We ran r²SCAN on CrRb2H5 in #123 and found that its CBM effective mass is 1.00 m₀. We ran HSE06 on Rb2Zn2SbAs in P-6m2 and found that its calculated lowest direct bandgap is 0.33 eV, its calculated band-gap energy (incl. SOC) is 0.14 eV and its calculated minimum direct band gap with spin-orbit coupling is 0.14 eV. We ran r2SCAN+rVV10 on Sn2SrP2 in #164 and found that its imaginary part of the dielectric constant due to interband transitions at 3 eV is 18 and its imaginary part of the dielectric constant due to interband transitions at 5 eV is 9.7. We ran r²SCAN on Pt5Pd2La2Sb in #127 and found that its unscreened Drude plasma energy is 2.36 eV, its minimum unscreened plasma energy over polarizations is 2.29 eV, its lowest plasmon frequency is 11.69 eV, its solar absorptance αs (opaque) is 43 %, its visible light transmission (VLT) through a 10 nm film is 19 % and its width of the photon-energy range with hyperbolic dispersion is 0.00 eV. We ran r2SCAN+U+rVV10 on CrIn2Br8 in #12 and found that its electron effective mass along [010] is 3.3 m₀. When Au2NiGeO4 in #10 is calculated with r2SCAN+U, the elastic stiffness constant C46 is 3.1 GPa. When Zn8Mg3Y in #160 is calculated with r²SCAN, the imaginary part of the dielectric constant due to interband transitions at 0.5 eV is 140, the imaginary part of the dielectric constant due to interband transitions at 0.75 eV is 103, the imaginary part of the dielectric constant due to interband transitions at 1 eV is 63, the imaginary part of the dielectric constant due to interband transitions at 1.25 eV is 49, the imaginary part of the dielectric constant due to interband transitions at 1.5 eV is 39 and the imaginary part of the dielectric constant due to interband transitions at 2 eV is 28. When GaNiTe2 in #122 is calculated with r2SCAN+rVV10, the local magnetic moment on Ni is 0.37 Bohr magnetons. When ZnFeTiP3O12 in #161 is calculated with HSE06, the maximum absolute local magnetic moment on Fe (atomic-sphere integration) is 4.04 Bohr magnetons. We ran r²SCAN on SnAgSc in #189 (remark: metallic, and in good metals electrons carry most of the heat) and found that its Pugh's ductility index (B/G) is 2.07, its longitudinal acoustic velocity is 4.50 km s⁻¹, its transverse elastic wave velocity vt is 2.44 km s⁻¹, its average elastic wave velocity vm is 2.72 km s⁻¹, its θD is 292 K and its minimum lattice thermal conductivity κ_min is 0.68 W/(m·K). We ran r2SCAN+rVV10 on CsKTcI6 in P312 and found that its electron eff. mass (ab plane) is 13 m₀ and its electron mass parallel to the c-axis is 21 m₀. We ran r2SCAN+rVV10 shifted to the HSE06 gap on MgTlRbCl6 in #149 and found that its long-wavelength index of refraction is 1.73, its ε∞ is 3.01, its index of refraction at 589 nm is 1.78, its zero-frequency electronic birefringence Δn(0) is 0.035, its birefringence at a wavelength of 589 nm is 0.046 and its Abbe's number is 21. We ran r2SCAN+rVV10 on BiYTl2Se4 in #10 and found that its CBM effective mass is 0.23 m₀. When IrNiFe2 in #47 is calculated with r²SCAN, the ωp is 3.66 eV, the √⟨v_F²⟩ is 3.03 ×10⁵ m/s, the ρ·λ is 12.6 ×10⁻¹⁶ Ω m², the minimum plasma frequency is 2.38 eV, the largest principal plasma frequency is 4.24 eV and the ρ × λ (best axis) is 8.78 ×10⁻¹⁶ Ω m². We ran r2SCAN + SOC on MnLaF5 in #15 and found that its magnetocrystalline anisotropy constant is 0.019 MJ/m³ and its magnetic anisotropy energy (MAE) is 0.015 meV per magnetic atom. When Li13Si4 in #55 is calculated with r²SCAN, the real part of the dielectric constant at a wavelength of 633 nm is 11 and the imaginary relative permittivity (2nk) at 633 nm is 9.7. We ran r²SCAN on Sn7Pd2La3 in #65 and found that its Fermi-level density of states g(EF) in the presence of SOC is 0.34 per eV per atom. When Sn4InRh3Ba2 in #115 is calculated with r²SCAN, the ωp is 3.72 eV, the √⟨v_F²⟩ is 4.34 ×10⁵ m/s, the ρ·λ is 16.6 ×10⁻¹⁶ Ω m², the minimum plasma frequency is 2.31 eV, the largest principal plasma frequency is 4.25 eV and the ρ × λ (best axis) is 12.9 ×10⁻¹⁶ Ω m². When C4H20Cl4CoN2O4 in #2 is calculated with HSE06, the calculated Eg is 4.8 eV. We ran HSE06 on Cs2RbUF8 in I-4m2 and found that its maximum absolute local magnetic moment on U (atomic-sphere integration) is 0.88 Bohr magnetons. When Ca6As2ON in #123 is calculated with r²SCAN, the N quadrupolar asymmetry parameter ηQ is 0.00, the absolute value of the nuclear quadrupole coupling constant of nitrogen is 0.090 MHz and the maximum nitrogen nuclear quadrupole resonance (NQR) frequency is 0.067 MHz. We ran r2SCAN+U shifted to the HSE06 gap on V4OF11 in C2 and found that its real part of the refractive index for E ∥ b at 589 nm is 1.77, its n(589 nm) at 51° from c is 1.78 and its refractive index for 589 nm light polarised at an angle of 34° to the a-axis is 2.72. When MgZn2-type Ni2U is calculated with r²SCAN, the reflectance at 450 nm is 61 %, the reflectance at 550 nm is 61 %, the reflectance at 633 nm is 62 % and the reflectance at 650 nm is 63 %. When Sr2Rh4GaAs3 in P-4m2 is calculated with r²SCAN, the nearest-neighbour Rh–As distance is 2.46 angstrom, the nearest-neighbour Rh–Ga distance is 2.50 angstrom and the nearest-neighbour Sr–Rh distance is 3.25 angstrom.